Computed values

compound  symmetry  case  method  remark  result
As2 In1 K2 Na1  C2/c  -  DD-RSH-CAM  -  calculated widest gap near the Fermi level 1.584 eV; calculated gap between filled and empty levels 1.584 eV
Cd1 Co1 O1 S1  P4/nmm  (100) surface plane, thickness t = 11.2 Å  HSE  -  largest spin moment on one atom 2.487 μB
Ni1 Ru2 Sc3  P4/mmm  H_i[0], 24-atom supercell, referenced to the pure elements  GGA-PBEsol  -  defect formation energy -0.68 eV
O2 Sc1 Sn1  R-3m  (11-20) surface plane, thickness t = 8.0 Å  MS1  doubtful: it includes the strain energy of another functional's geometry  surface energy 1.14 J/m2
Al1 Hf3 Ru4  R-3m  W_Hf (14-fold site), 1 in every 12 substituted  HSE  -  substitution energy 1.22 eV
Al4 Cu2 Nb1 W2  C2/m  -  SevenNet-l3i5 (machine-learned potential)  -  volume 14.9 Å³/atom
Si6 Ta1 V2  C222  (001) surface plane, thickness t = 19.2 Å  r²SCAN  -  work function 4.31 eV
Al1 La1 Mg1 Y1  F-43m  (110) surface plane, thickness t = 5.3 Å  MACE-MPA-0 (machine-learned potential)  -  surface energy 0.81 J/m2
Bi1 Sb3 Se2 Te4  Pm  -  HSE06+D3  -  density 6.663 g/cm³; mean distance to the nearest neighbour 2.950 Å; lattice constant a 7.294 Å; lattice constant b 4.200 Å; lattice constant c 10.40 Å; β of the conventional cell 103.6 °
Cl8 Mn3 Na2  R-3m  Br_Cl (3-fold site), 1 in every 16 substituted  HSE  -  calculated widest gap near the Fermi level 4.787 eV; calculated gap between filled and empty levels 4.787 eV; net spin moment of the cell 30 μB; largest spin moment on one atom 4.582 μB
CaLaCuGa  F-43m  (110) surface, 12.8 Å film  HSE  -  work function 3.09 eV
Bi1 La14 Mg1  P4/mmm  V_La[0] (site 1 of 5), supercell size: 32 atoms  DFT-LDA  -  density of states within about 0.4 eV of the Fermi level 1.372 states/eV per atom
Ag6 Sb1 Sn1  P4/mmm  Pb_Sn, 1 in every 4 substituted  AM05  doubtful  density of states within about 0.4 eV of the Fermi level 0.278 states/eV per atom
Bi2 Rb1  Fd-3m  In_Bi, 1 in every 16 substituted  PET-OMAD-S (machine-learned potential)  -  substitution energy 0.16 eV
TaWS3Te  -  Sb substituting for Te in a sheet, 1 in 6  GGA-PBEsol  doubtful  work function 5.66 eV
HgZnTe2  P1  Bi substituting for Zn (site 1 of 3), 1 in 6  TM  doubtful: it includes the strain energy of another functional's geometry  substitution energy 1.34 eV
Al4 Cu2 Ti3  C2/m  (010) surface plane, thickness t = 6.4 Å  GGA-PBEsol  -  work function 4.54 eV
pyrite-type GeN2  Pa-3  Ti_Ge, 1 in every 8 substituted  GGA-PBEsol  -  calculated widest gap near the Fermi level 0.854 eV; calculated gap between filled and empty levels 0.854 eV
C4 Ge1 Si3  Cm  -  PET-MAD-S 1.6+D3(BJ) (machine-learned potential)  -  volume 10.6 Å³/atom
Ga2 La1 Sc2  I4/mmm  V_Sc[0], 25-atom supercell, referenced to the pure elements  GGA-PBEsol  -  defect formation energy 1.89 eV
Mn1 S6 Te2  C2/m  ultrathin sheet, thickness of 2 layers  r²SCAN+rVV10  -  net moment 0.33 μB/atom
Ag1 Au4 Pt1  Cmc21  -  DFT-LDA  doubtful: it includes the strain energy of another functional's geometry  energy of formation 0.02 eV/atom
CrSb3SeS7  R3m  -  vdW-DF-C09  doubtful: it includes the strain energy of another functional's geometry  energy of mixing from CrSb3S8 and CrSb3Se8 in the R-3m structure 1.581 meV/atom
Ag1 Cu2 P1 Se4  I-42m  -  r²SCAN  -  hole mass (harmonic mean over directions) 0.210 m_e